Relaxed structures from a DFT study of dicobalt hexacarbonyl tert-butylacetylene adsorbed on amorphous Al2O3 with 7.2 F per nm²

They can include metastable forms and reference structures, such as a clean host or a free molecule. Learned potentials proposed many of the starting structures, and made any amorphous part.

A slab (Al72C12Co2F16H22O112), relaxed in r2SCAN+rVV10 with the first 104 atoms held:
236
Lattice="14.9465 0 0 -0.4733 14.8365 0 0 0 35" pbc="T T F"
H 10.179 3.767 5
H 2.469 11.185 5
H 1.038 0.044 5.199
H 8.275 7.462 5.199
H 3.041 3.541 5.731
H 10.277 10.959 5.731
O 0.355 0.411 5.761
O 10.582 3.503 5.829
O 7.592 7.829 5.761
O 2.872 10.921 5.829
H 12.92 3.476 6.071
H 5.21 10.895 6.071
O 3.419 3.941 6.52
O 10.655 11.36 6.52
H 5.532 0.909 6.611
H 12.769 8.327 6.611
O 12.959 4.206 6.703
H 6.51 6.627 6.696
O 5.249 11.624 6.703
H 13.746 14.045 6.696
O 0.907 3.279 6.923
O 9.609 5.759 6.856
O 8.144 10.697 6.923
O 1.899 13.177 6.856
O 2.869 1.349 7.008
O 5.553 1.782 7.013
O 10.105 8.767 7.008
O 12.79 9.2 7.013
O 9.796 0.95 7.106
Al 0.861 1.464 7.097
Al 9.611 2.621 7.104
O 7.967 3.343 7.13
Al 11.228 4.802 7.081
O 2.086 8.368 7.106
Al 8.097 8.883 7.097
Al 1.901 10.039 7.104
O 0.257 10.761 7.13
Al 3.518 12.22 7.081
O 6.423 5.827 7.281
O 13.659 13.245 7.281
Al 8.091 5.105 7.485
Al 0.382 12.523 7.485
Al 4.02 2.601 7.626
O 11.853 6.381 7.639
Al 11.257 10.019 7.626
O 4.143 13.8 7.639
O 14.057 1.818 7.656
O 6.348 9.236 7.656
Al 2.06 4.405 7.78
Al 10.14 7.227 7.85
Al 9.296 11.824 7.78
Al 2.43 14.646 7.85
Al 14.329 3.701 7.858
Al 6.62 11.12 7.858
O 3.364 5.818 8.201
O 10.601 13.236 8.201
Al 6.812 2.434 8.336
O 10.482 3.667 8.326
Al 14.049 9.853 8.336
O 2.772 11.086 8.326
Al 10.332 0.011 8.432
O 1.192 0.202 8.424
Al 2.622 7.429 8.432
O 8.428 7.62 8.424
O 5.396 3.583 8.509
O 0.506 5.039 8.528
Al 5.085 5.312 8.5
O 12.633 11.001 8.509
O 7.743 12.458 8.528
Al 12.322 12.73 8.5
O 2.82 3.28 8.972
O 10.057 10.698 8.972
Al 12.64 7.015 9.114
Al 4.93 14.433 9.114
O 6.635 0.832 9.174
Al 13.199 1.683 9.16
O 8.344 5.219 9.245
O 13.872 8.251 9.174
Al 5.489 9.102 9.16
O 0.634 12.637 9.245
O 11.574 0.961 9.329
O 3.864 8.38 9.329
O 13.266 3.426 9.36
O 5.556 10.844 9.36
O 3.74 0.205 9.503
O 10.977 7.623 9.503
O 8.234 2.634 9.619
O 0.524 10.053 9.619
Al 7.493 6.851 9.739
O 1.411 7.275 9.674
Al -0.216 14.27 9.739
O 8.648 14.694 9.674
Al 9.451 3.925 9.782
Al 1.741 11.344 9.782
O 5.783 6.028 9.955
O 13.02 13.446 9.955
O 13.334 5.786 10.122
O 5.624 13.205 10.122
Al 0.323 5.853 10.183
Al 7.559 13.271 10.183
O 14.385 0.993 10.252
O 6.675 8.411 10.252
Al 7.978 1.094 10.604
Al 0.268 8.512 10.604
Al 2.634 3.57 10.682
Al 12.524 4.329 10.689
Al 9.871 10.99 10.684
Al 4.821 11.749 10.711
O 10.74 4.415 10.884
O 3.033 11.827 10.887
Al 2.873 0.311 11.043
Al 11.034 0.944 11.039
Al 10.111 7.734 11.042
Al 3.324 8.365 11.042
O 1.091 4.447 11.21
O 8.53 6.926 11.227
O 8.331 11.867 11.214
O 0.817 14.345 11.225
O 9.541 1.718 11.523
O 2.725 2.005 11.47
O 1.823 9.13 11.528
O 9.968 9.425 11.479
O 7.22 14.531 11.644
O 12.346 2.013 11.659
O 3.959 4.277 11.658
Al 5.167 5.693 11.686
O -0.035 7.123 11.651
O 4.638 9.434 11.653
O 11.2 11.692 11.667
Al 12.413 13.109 11.686
Al 13.984 1.246 11.906
Al 6.27 8.666 11.903
O 3.697 6.905 11.978
O 10.938 14.319 11.97
O 11.172 6.813 12.107
O 3.456 14.224 12.106
O 5.36 1.939 12.292
O 6.643 4.775 12.328
O 12.596 9.352 12.317
O 13.882 12.186 12.337
O 12.677 4.55 12.507
O 4.977 11.97 12.534
O 6.182 7.086 12.585
O 13.423 14.5 12.585
Al 10.838 5.006 12.692
Al 7.77 6.254 12.747
Al 3.154 12.431 12.713
Al 0.073 13.669 12.75
O 14.382 2.578 12.95
Al 3.712 2.818 12.943
F 9.076 5.004 12.914
O 6.691 9.985 12.946
Al 10.949 10.242 12.946
F 1.374 12.415 12.906
Al 6.368 3.195 13.041
Al 0.685 3.861 12.963
Al 7.907 11.29 12.963
Al 13.61 10.611 13.056
Al 4.858 0.455 13.193
Al 12.087 7.874 13.217
Al 9.398 2.149 13.264
Al 1.689 9.571 13.267
Al 12.498 2.832 13.37
Al 0.204 7.04 13.389
Al 4.787 10.267 13.353
Al 7.428 14.434 13.383
O 7.758 2.383 13.543
O 10.744 3.232 13.474
O 3.029 10.648 13.474
O 0.043 9.78 13.568
O 2.076 3.138 13.69
Al 3.436 7.181 13.723
O 9.307 10.563 13.698
Al 10.666 14.596 13.707
O 0.04 5.285 13.78
O 7.292 12.695 13.83
O 9.492 0.381 13.851
O 1.783 7.805 13.862
O 8.661 7.196 14.038
O 13.479 7.165 14.029
O 0.956 14.606 14.034
O 5.767 14.592 13.988
O 3.664 1.356 14.073
F 4.993 3.63 14.058
Al 13.145 5.394 14.118
O 10.901 8.783 14.095
F 12.234 11.045 14.079
F 12.137 1.162 14.156
F 4.433 8.582 14.151
Al 5.437 12.835 14.337
O 11.316 5.747 14.365
O 3.589 13.154 14.398
F 3.82 5.881 14.635
F 11.046 13.282 14.608
Al 1.983 1.46 14.672
Al 9.216 8.877 14.661
F 13.017 3.774 14.862
F 5.296 11.101 14.857
Al 9.779 6.24 15.13
Al 2.062 13.677 15.148
F 0.776 2.001 15.684
F 9.002 4.94 15.788
F 8.102 9.452 15.762
F 1.267 12.401 15.836
H 9.248 12.111 15.862
F 2.697 0.243 16.129
F 9.953 7.609 16.14
O 5.776 13.138 16.279
O 8.014 1.023 16.577
O 12.347 0.179 16.941
C 9.194 12.367 16.909
H 11.05 9.988 17.023
C 8.733 0.322 17.123
C 6.516 12.768 17.111
C 10.885 14.6 17.331
H 12.338 12.076 17.554
Co 9.354 14.01 17.942
H 9.787 9.379 18.099
C 10.759 9.87 18.069
C 9.709 12.086 18.107
Co 7.723 12.208 18.204
C 7.343 10.483 18.31
O 7.033 9.397 18.451
H 11.486 9.212 18.551
C 12.115 11.898 18.607
C 10.741 11.231 18.779
H 12.886 11.24 19.013
H 12.162 12.848 19.142
C 9.541 14.566 19.632
C 7.373 12.593 19.909
C 10.436 11.053 20.265
H 9.497 10.517 20.411
O 10.166 0.08 20.707
H 11.232 10.478 20.742
H 10.365 12.018 20.771
O 7.125 12.854 20.992

A slab (Al72C12Co2F16H22O112), relaxed in r2SCAN+rVV10 with the first 104 atoms held:
236
Lattice="14.9465 0 0 -0.4733 14.8365 0 0 0 35" pbc="T T F"
H 10.179 3.767 5
H 2.469 11.185 5
H 1.038 0.044 5.199
H 8.275 7.462 5.199
H 3.041 3.541 5.731
H 10.277 10.959 5.731
O 0.355 0.411 5.761
O 10.582 3.503 5.829
O 7.592 7.829 5.761
O 2.872 10.921 5.829
H 12.92 3.476 6.071
H 5.21 10.895 6.071
O 3.419 3.941 6.52
O 10.655 11.36 6.52
H 5.532 0.909 6.611
H 12.769 8.327 6.611
O 12.959 4.206 6.703
H 6.51 6.627 6.696
O 5.249 11.624 6.703
H 13.746 14.045 6.696
O 0.907 3.279 6.923
O 9.609 5.759 6.856
O 8.144 10.697 6.923
O 1.899 13.177 6.856
O 2.869 1.349 7.008
O 5.553 1.782 7.013
O 10.105 8.767 7.008
O 12.79 9.2 7.013
O 9.796 0.95 7.106
Al 0.861 1.464 7.097
Al 9.611 2.621 7.104
O 7.967 3.343 7.13
Al 11.228 4.802 7.081
O 2.086 8.368 7.106
Al 8.097 8.883 7.097
Al 1.901 10.039 7.104
O 0.257 10.761 7.13
Al 3.518 12.22 7.081
O 6.423 5.827 7.281
O 13.659 13.245 7.281
Al 8.091 5.105 7.485
Al 0.382 12.523 7.485
Al 4.02 2.601 7.626
O 11.853 6.381 7.639
Al 11.257 10.019 7.626
O 4.143 13.8 7.639
O 14.057 1.818 7.656
O 6.348 9.236 7.656
Al 2.06 4.405 7.78
Al 10.14 7.227 7.85
Al 9.296 11.824 7.78
Al 2.43 14.646 7.85
Al 14.329 3.701 7.858
Al 6.62 11.12 7.858
O 3.364 5.818 8.201
O 10.601 13.236 8.201
Al 6.812 2.434 8.336
O 10.482 3.667 8.326
Al 14.049 9.853 8.336
O 2.772 11.086 8.326
Al 10.332 0.011 8.432
O 1.192 0.202 8.424
Al 2.622 7.429 8.432
O 8.428 7.62 8.424
O 5.396 3.583 8.509
O 0.506 5.039 8.528
Al 5.085 5.312 8.5
O 12.633 11.001 8.509
O 7.743 12.458 8.528
Al 12.322 12.73 8.5
O 2.82 3.28 8.972
O 10.057 10.698 8.972
Al 12.64 7.015 9.114
Al 4.93 14.433 9.114
O 6.635 0.832 9.174
Al 13.199 1.683 9.16
O 8.344 5.219 9.245
O 13.872 8.251 9.174
Al 5.489 9.102 9.16
O 0.634 12.637 9.245
O 11.574 0.961 9.329
O 3.864 8.38 9.329
O 13.266 3.426 9.36
O 5.556 10.844 9.36
O 3.74 0.205 9.503
O 10.977 7.623 9.503
O 8.234 2.634 9.619
O 0.524 10.053 9.619
Al 7.493 6.851 9.739
O 1.411 7.275 9.674
Al -0.216 14.27 9.739
O 8.648 14.694 9.674
Al 9.451 3.925 9.782
Al 1.741 11.344 9.782
O 5.783 6.028 9.955
O 13.02 13.446 9.955
O 13.334 5.786 10.122
O 5.624 13.205 10.122
Al 0.323 5.853 10.183
Al 7.559 13.271 10.183
O 14.385 0.993 10.252
O 6.675 8.411 10.252
Al 7.978 1.094 10.604
Al 0.268 8.512 10.604
Al 2.634 3.571 10.678
Al 12.522 4.329 10.688
Al 9.869 10.991 10.685
Al 4.823 11.747 10.713
O 10.74 4.411 10.885
O 3.033 11.829 10.888
Al 2.871 0.307 11.037
Al 11.025 0.945 11.044
Al 10.111 7.733 11.042
Al 3.329 8.367 11.045
O 1.092 4.442 11.207
O 8.53 6.925 11.232
O 8.331 11.869 11.219
O 0.817 14.345 11.225
O 9.527 1.722 11.537
O 2.739 2.003 11.465
O 1.827 9.13 11.527
O 9.969 9.424 11.471
O -0.028 7.118 11.649
O 7.211 14.53 11.635
O 12.342 2.013 11.662
O 3.96 4.277 11.657
Al 5.172 5.7 11.685
O 4.638 9.436 11.658
O 11.201 11.692 11.663
Al 12.409 13.109 11.688
Al 13.976 1.244 11.905
Al 6.27 8.669 11.905
O 3.702 6.905 11.984
O 10.938 14.323 11.978
O 11.176 6.805 12.098
O 3.458 14.226 12.1
O 5.379 1.944 12.289
O 6.641 4.779 12.327
O 12.602 9.345 12.306
O 13.887 12.186 12.332
O 12.683 4.546 12.505
O 4.979 11.974 12.534
O 6.188 7.089 12.591
O 13.425 14.5 12.587
Al 10.839 5.007 12.694
Al 3.165 12.429 12.714
Al 0.071 13.665 12.745
Al 7.778 6.255 12.759
Al 3.72 2.819 12.921
F 9.076 4.993 12.915
O 6.684 9.988 12.949
Al 10.947 10.235 12.945
F 1.383 12.426 12.918
O 14.387 2.571 12.954
Al 6.378 3.205 13.042
Al 0.683 3.861 12.953
Al 13.61 10.608 13.048
Al 7.911 11.281 12.977
Al 4.871 0.451 13.171
Al 12.092 7.868 13.208
Al 9.395 2.151 13.288
Al 1.695 9.577 13.266
Al 12.495 2.831 13.375
Al 0.213 7.045 13.387
Al 4.799 10.276 13.368
Al 7.439 14.408 13.366
O 10.746 3.237 13.478
O 3.036 10.653 13.481
O 7.768 2.444 13.612
O 0.047 9.781 13.556
O 2.076 3.126 13.674
Al 3.441 7.186 13.73
O 9.31 10.548 13.693
Al 10.66 14.593 13.722
O 9.479 0.371 13.828
O 0.053 5.286 13.778
O 7.284 12.689 13.825
O 1.789 7.811 13.863
O 13.49 7.167 14.022
O 0.959 14.616 14.029
O 5.783 14.61 13.975
O 3.679 1.357 14.069
F 4.984 3.626 14.054
Al 13.157 5.396 14.112
O 8.678 7.166 14.06
O 10.897 8.769 14.077
F 12.232 11.042 14.063
F 12.133 1.165 14.165
F 4.438 8.585 14.161
O 11.337 5.76 14.359
Al 5.455 12.846 14.356
O 3.602 13.17 14.396
Al 1.977 1.46 14.63
F 11.056 13.297 14.633
F 3.78 5.876 14.65
Al 9.214 8.882 14.675
F 13.028 3.777 14.86
F 5.296 11.132 14.876
Al 2.064 13.668 15.137
Al 9.829 6.276 15.158
F 0.836 2.007 15.713
F 8.01 9.404 15.697
F 1.264 12.387 15.806
H 4.747 1.825 15.905
F 9.183 4.965 15.935
O 6.398 5.184 15.987
F 2.724 0.212 16.138
F 9.965 7.677 16.14
O 9.228 1.839 16.309
O 5.82 13.296 16.278
C 6.564 4.252 16.624
C 8.249 2.206 16.773
C 5.179 1.94 16.887
C 5.752 14.215 17.008
H 3.764 4.737 17.496
H 2.265 2.698 17.559
Co 6.778 2.798 17.58
C 4.938 2.413 18.11
Co 5.828 0.603 18.166
C 2.518 2.541 18.607
C 3.927 4.599 18.567
H 2.449 1.474 18.813
H 4.876 5.063 18.84
C 3.904 3.108 18.945
C 3.988 14.628 18.914
C 7.414 3.511 19.097
H 3.128 5.113 19.104
H 1.766 3.048 19.216
O 3.141 14.039 19.402
C 6.944 0.592 19.548
O 7.816 4.013 20.038
O 7.669 0.552 20.429
C 4.191 2.952 20.438
H 4.132 1.905 20.742
H 5.182 3.328 20.695
H 3.456 3.513 21.016

A slab (Al72C12Co2F16H22O112), relaxed in r2SCAN+rVV10 with the first 104 atoms held:
236
Lattice="14.9465 0 0 -0.4733 14.8365 0 0 0 35" pbc="T T F"
H 10.179 3.767 5
H 2.469 11.185 5
H 1.038 0.044 5.199
H 8.275 7.462 5.199
H 3.041 3.541 5.731
H 10.277 10.959 5.731
O 0.355 0.411 5.761
O 10.582 3.503 5.829
O 7.592 7.829 5.761
O 2.872 10.921 5.829
H 12.92 3.476 6.071
H 5.21 10.895 6.071
O 3.419 3.941 6.52
O 10.655 11.36 6.52
H 5.532 0.909 6.611
H 12.769 8.327 6.611
O 12.959 4.206 6.703
H 6.51 6.627 6.696
O 5.249 11.624 6.703
H 13.746 14.045 6.696
O 0.907 3.279 6.923
O 9.609 5.759 6.856
O 8.144 10.697 6.923
O 1.899 13.177 6.856
O 2.869 1.349 7.008
O 5.553 1.782 7.013
O 10.105 8.767 7.008
O 12.79 9.2 7.013
O 9.796 0.95 7.106
Al 0.861 1.464 7.097
Al 9.611 2.621 7.104
O 7.967 3.343 7.13
Al 11.228 4.802 7.081
O 2.086 8.368 7.106
Al 8.097 8.883 7.097
Al 1.901 10.039 7.104
O 0.257 10.761 7.13
Al 3.518 12.22 7.081
O 6.423 5.827 7.281
O 13.659 13.245 7.281
Al 8.091 5.105 7.485
Al 0.382 12.523 7.485
Al 4.02 2.601 7.626
O 11.853 6.381 7.639
Al 11.257 10.019 7.626
O 4.143 13.8 7.639
O 14.057 1.818 7.656
O 6.348 9.236 7.656
Al 2.06 4.405 7.78
Al 10.14 7.227 7.85
Al 9.296 11.824 7.78
Al 2.43 14.646 7.85
Al 14.329 3.701 7.858
Al 6.62 11.12 7.858
O 3.364 5.818 8.201
O 10.601 13.236 8.201
Al 6.812 2.434 8.336
O 10.482 3.667 8.326
Al 14.049 9.853 8.336
O 2.772 11.086 8.326
Al 10.332 0.011 8.432
O 1.192 0.202 8.424
Al 2.622 7.429 8.432
O 8.428 7.62 8.424
O 5.396 3.583 8.509
O 0.506 5.039 8.528
Al 5.085 5.312 8.5
O 12.633 11.001 8.509
O 7.743 12.458 8.528
Al 12.322 12.73 8.5
O 2.82 3.28 8.972
O 10.057 10.698 8.972
Al 12.64 7.015 9.114
Al 4.93 14.433 9.114
O 6.635 0.832 9.174
Al 13.199 1.683 9.16
O 8.344 5.219 9.245
O 13.872 8.251 9.174
Al 5.489 9.102 9.16
O 0.634 12.637 9.245
O 11.574 0.961 9.329
O 3.864 8.38 9.329
O 13.266 3.426 9.36
O 5.556 10.844 9.36
O 3.74 0.205 9.503
O 10.977 7.623 9.503
O 8.234 2.634 9.619
O 0.524 10.053 9.619
Al 7.493 6.851 9.739
O 1.411 7.275 9.674
Al -0.216 14.27 9.739
O 8.648 14.694 9.674
Al 9.451 3.925 9.782
Al 1.741 11.344 9.782
O 5.783 6.028 9.955
O 13.02 13.446 9.955
O 13.334 5.786 10.122
O 5.624 13.205 10.122
Al 0.323 5.853 10.183
Al 7.559 13.271 10.183
O 14.385 0.993 10.252
O 6.675 8.411 10.252
Al 7.978 1.094 10.604
Al 0.268 8.512 10.604
Al 2.634 3.572 10.678
Al 12.522 4.329 10.688
Al 9.869 10.991 10.685
Al 4.823 11.746 10.713
O 10.74 4.411 10.885
O 3.033 11.829 10.888
Al 2.871 0.307 11.037
Al 11.025 0.946 11.044
Al 10.111 7.733 11.042
Al 3.329 8.368 11.045
O 1.092 4.442 11.207
O 8.53 6.925 11.232
O 8.331 11.869 11.219
O 0.817 14.345 11.225
O 9.527 1.722 11.537
O 2.739 2.003 11.464
O 1.827 9.131 11.527
O 9.97 9.425 11.471
O -0.028 7.118 11.649
O 7.211 14.53 11.635
O 12.342 2.013 11.662
O 3.96 4.278 11.656
Al 5.172 5.701 11.685
O 4.638 9.437 11.658
O 11.201 11.692 11.663
Al 12.409 13.109 11.688
Al 13.976 1.244 11.905
Al 6.271 8.669 11.905
O 3.703 6.906 11.984
O 10.938 14.323 11.978
O 11.177 6.805 12.097
O 3.458 14.226 12.099
O 5.381 1.943 12.285
O 6.642 4.78 12.325
O 12.604 9.346 12.304
O 13.887 12.186 12.332
O 12.683 4.547 12.505
O 4.979 11.974 12.534
O 6.188 7.089 12.591
O 13.425 14.5 12.587
Al 10.839 5.008 12.694
Al 3.165 12.429 12.714
Al 0.071 13.665 12.746
Al 7.778 6.256 12.76
Al 3.72 2.819 12.919
F 9.076 4.994 12.917
O 6.684 9.989 12.949
Al 10.948 10.235 12.944
F 1.384 12.427 12.918
O 14.387 2.571 12.954
Al 6.379 3.206 13.038
Al 0.683 3.861 12.954
Al 13.611 10.609 13.048
Al 7.911 11.282 12.978
Al 4.872 0.451 13.168
Al 12.094 7.869 13.207
Al 9.395 2.151 13.288
Al 1.695 9.578 13.266
Al 12.495 2.832 13.374
Al 0.214 7.044 13.387
Al 4.8 10.277 13.368
Al 7.44 14.407 13.366
O 10.746 3.238 13.478
O 3.037 10.653 13.481
O 7.768 2.446 13.611
O 0.048 9.783 13.557
O 2.077 3.126 13.673
Al 3.442 7.187 13.73
O 9.311 10.55 13.693
Al 10.66 14.593 13.722
O 9.479 0.371 13.828
O 0.053 5.286 13.778
O 7.284 12.69 13.827
O 1.79 7.812 13.863
O 13.491 7.168 14.022
O 0.959 14.616 14.03
O 5.783 14.61 13.974
O 3.68 1.357 14.066
F 4.983 3.625 14.05
Al 13.157 5.396 14.111
O 8.679 7.166 14.061
O 10.898 8.77 14.075
F 12.232 11.042 14.062
F 12.132 1.166 14.165
F 4.438 8.585 14.161
O 11.338 5.762 14.359
Al 5.454 12.848 14.358
O 3.602 13.171 14.396
Al 1.979 1.46 14.631
F 11.056 13.297 14.633
F 3.78 5.876 14.65
Al 9.215 8.883 14.676
F 13.028 3.778 14.86
F 5.297 11.134 14.877
Al 2.065 13.67 15.137
Al 9.833 6.281 15.159
F 0.839 2.01 15.714
F 8.007 9.405 15.694
F 1.265 12.391 15.811
H 4.764 1.811 15.898
F 9.193 4.974 15.949
O 6.411 5.188 15.941
F 2.727 0.217 16.135
F 9.965 7.685 16.138
O 9.248 1.863 16.293
O 5.81 13.304 16.282
C 6.572 4.261 16.586
C 8.267 2.229 16.754
C 5.198 1.938 16.877
C 5.757 14.225 17.011
H 3.73 4.692 17.401
H 2.271 2.623 17.568
Co 6.793 2.818 17.557
C 4.956 2.424 18.095
Co 5.865 0.622 18.169
C 3.904 4.602 18.476
C 2.539 2.519 18.619
H 4.845 5.097 18.721
H 2.495 1.461 18.875
C 3.917 3.127 18.916
H 3.099 5.122 18.998
C 4.058 14.663 18.989
C 7.43 3.559 19.061
H 1.784 3.039 19.213
C 7.034 0.632 19.504
O 3.235 14.082 19.526
O 7.837 4.082 19.989
O 7.795 0.6 20.355
C 4.225 3.038 20.41
H 5.206 3.454 20.641
H 4.201 2.002 20.755
H 3.479 3.599 20.975

A slab (Al72C12Co2F16H22O112), relaxed in r2SCAN+rVV10 with the first 104 atoms held:
236
Lattice="14.9465 0 0 -0.4733 14.8365 0 0 0 35" pbc="T T F"
H 10.179 3.767 5
H 2.469 11.185 5
H 1.038 0.044 5.199
H 8.275 7.462 5.199
H 3.041 3.541 5.731
H 10.277 10.959 5.731
O 0.355 0.411 5.761
O 10.582 3.503 5.829
O 7.592 7.829 5.761
O 2.872 10.921 5.829
H 12.92 3.476 6.071
H 5.21 10.895 6.071
O 3.419 3.941 6.52
O 10.655 11.36 6.52
H 5.532 0.909 6.611
H 12.769 8.327 6.611
O 12.959 4.206 6.703
H 6.51 6.627 6.696
O 5.249 11.624 6.703
H 13.746 14.045 6.696
O 0.907 3.279 6.923
O 9.609 5.759 6.856
O 8.144 10.697 6.923
O 1.899 13.177 6.856
O 2.869 1.349 7.008
O 5.553 1.782 7.013
O 10.105 8.767 7.008
O 12.79 9.2 7.013
O 9.796 0.95 7.106
Al 0.861 1.464 7.097
Al 9.611 2.621 7.104
O 7.967 3.343 7.13
Al 11.228 4.802 7.081
O 2.086 8.368 7.106
Al 8.097 8.883 7.097
Al 1.901 10.039 7.104
O 0.257 10.761 7.13
Al 3.518 12.22 7.081
O 6.423 5.827 7.281
O 13.659 13.245 7.281
Al 8.091 5.105 7.485
Al 0.382 12.523 7.485
Al 4.02 2.601 7.626
O 11.853 6.381 7.639
Al 11.257 10.019 7.626
O 4.143 13.8 7.639
O 14.057 1.818 7.656
O 6.348 9.236 7.656
Al 2.06 4.405 7.78
Al 10.14 7.227 7.85
Al 9.296 11.824 7.78
Al 2.43 14.646 7.85
Al 14.329 3.701 7.858
Al 6.62 11.12 7.858
O 3.364 5.818 8.201
O 10.601 13.236 8.201
Al 6.812 2.434 8.336
O 10.482 3.667 8.326
Al 14.049 9.853 8.336
O 2.772 11.086 8.326
Al 10.332 0.011 8.432
O 1.192 0.202 8.424
Al 2.622 7.429 8.432
O 8.428 7.62 8.424
O 5.396 3.583 8.509
O 0.506 5.039 8.528
Al 5.085 5.312 8.5
O 12.633 11.001 8.509
O 7.743 12.458 8.528
Al 12.322 12.73 8.5
O 2.82 3.28 8.972
O 10.057 10.698 8.972
Al 12.64 7.015 9.114
Al 4.93 14.433 9.114
O 6.635 0.832 9.174
Al 13.199 1.683 9.16
O 8.344 5.219 9.245
O 13.872 8.251 9.174
Al 5.489 9.102 9.16
O 0.634 12.637 9.245
O 11.574 0.961 9.329
O 3.864 8.38 9.329
O 13.266 3.426 9.36
O 5.556 10.844 9.36
O 3.74 0.205 9.503
O 10.977 7.623 9.503
O 8.234 2.634 9.619
O 0.524 10.053 9.619
Al 7.493 6.851 9.739
O 1.411 7.275 9.674
Al -0.216 14.27 9.739
O 8.648 14.694 9.674
Al 9.451 3.925 9.782
Al 1.741 11.344 9.782
O 5.783 6.028 9.955
O 13.02 13.446 9.955
O 13.334 5.786 10.122
O 5.624 13.205 10.122
Al 0.323 5.853 10.183
Al 7.559 13.271 10.183
O 14.385 0.993 10.252
O 6.675 8.411 10.252
Al 7.978 1.094 10.604
Al 0.268 8.512 10.604
Al 2.633 3.573 10.686
Al 12.533 4.327 10.712
Al 9.878 10.989 10.684
Al 4.814 11.748 10.69
O 10.744 4.412 10.885
O 3.031 11.829 10.886
Al 2.877 0.316 11.044
Al 11.035 0.95 11.043
Al 10.112 7.73 11.043
Al 3.321 8.362 11.043
O 1.093 4.452 11.219
O 8.528 6.932 11.225
O 8.333 11.863 11.211
O 0.824 14.345 11.224
O 9.533 1.712 11.527
O 2.737 2.008 11.474
O 1.821 9.138 11.529
O 9.983 9.425 11.472
O -0.018 7.114 11.643
O 12.347 2.02 11.652
O 3.963 4.278 11.663
Al 5.175 5.692 11.688
O 4.634 9.431 11.661
O 11.203 11.696 11.665
Al 12.408 13.117 11.687
O 7.204 14.539 11.65
Al 13.978 1.25 11.903
Al 6.273 8.665 11.905
O 3.697 6.905 11.984
O 10.936 14.325 11.976
O 11.176 6.811 12.1
O 3.467 14.229 12.107
O 5.364 1.935 12.312
O 6.65 4.771 12.334
O 12.631 9.362 12.299
O 13.886 12.198 12.326
O 12.688 4.554 12.533
O 4.969 11.968 12.508
O 6.186 7.084 12.586
O 13.422 14.506 12.585
Al 10.868 5.012 12.706
Al 7.784 6.255 12.748
Al 3.131 12.428 12.694
Al 0.067 13.679 12.747
O 14.394 2.567 12.948
Al 3.713 2.823 12.947
F 9.088 5.005 12.904
Al 10.961 10.242 12.946
F 1.37 12.421 12.906
Al 0.671 3.863 12.975
O 6.676 9.996 12.951
Al 7.927 11.278 12.964
Al 6.375 3.196 13.053
Al 13.619 10.629 13.054
Al 4.855 0.46 13.214
Al 12.108 7.875 13.183
Al 9.401 2.154 13.267
Al 1.69 9.575 13.263
Al 12.501 2.851 13.361
Al 0.2 6.986 13.374
Al 4.792 10.252 13.371
Al 7.443 14.457 13.389
O 10.741 3.232 13.473
O 3.038 10.65 13.478
O 7.754 2.363 13.563
O 0.069 9.866 13.623
O 2.073 3.136 13.69
Al 3.427 7.18 13.725
O 9.318 10.549 13.689
Al 10.675 14.6 13.723
O 0.046 5.267 13.834
O 1.77 7.804 13.85
O 7.28 12.702 13.781
O 9.495 0.387 13.861
O 8.671 7.197 14.03
O 13.491 7.18 13.987
O 0.962 14.615 14.032
O 5.771 14.582 14.027
O 3.667 1.362 14.092
F 4.995 3.637 14.065
O 10.922 8.777 14.075
F 12.241 11.049 14.07
Al 5.438 12.812 14.122
F 12.143 1.165 14.151
F 4.431 8.585 14.165
Al 13.144 5.413 14.341
O 11.298 5.74 14.384
O 3.607 13.16 14.37
F 3.813 5.89 14.65
F 11.059 13.291 14.622
Al 1.979 1.47 14.669
Al 9.238 8.88 14.671
F 13.002 3.697 14.866
F 5.311 11.191 14.864
Al 9.766 6.242 15.132
Al 2.077 13.678 15.13
F 0.821 2.009 15.733
H 0.253 9.263 15.731
F 8.055 9.407 15.715
F 8.96 4.962 15.796
F 1.274 12.38 15.78
F 2.717 0.208 16.143
F 9.966 7.62 16.133
H 1.449 6.185 16.17
O 13.368 5.807 16.295
H 3.106 8.274 16.44
C 0.255 8.997 16.777
C 13.521 6.766 16.954
O 11.534 9.885 17.085
C 1.647 5.991 17.226
H 2.514 5.331 17.28
C 12.392 9.208 17.403
H 4.035 7.168 17.467
C 3.237 7.913 17.463
O 13.633 12.328 17.553
H 0.793 5.463 17.651
C 0.827 8.269 17.747
Co 13.792 8.175 17.861
C 14.268 11.452 17.904
C 1.936 7.29 17.995
H 3.555 8.756 18.075
O 2.892 11.4 18.064
C 1.893 10.86 18.18
Co 0.353 10.055 18.383
C 2.088 6.976 19.482
C 13.501 7.655 19.547
H 2.901 6.264 19.631
H 1.174 6.535 19.884
H 2.316 7.878 20.052
C 0.333 9.96 20.166
O 13.312 7.295 20.612
O 0.319 9.892 21.304
